Simulation summary

At the ωB97X-D3(BJ) level, gaseous WH2F4⁺ (doublet, rearranged, cation of: tetrafluorodihydridotungsten) shows a Hirshfeld spin population ρ$_{spin}$ of each H of 0.01, a lowest Hirshfeld atomic spin density among the F atoms of 0.03 and a highest F Hirshfeld spin population of 0.09.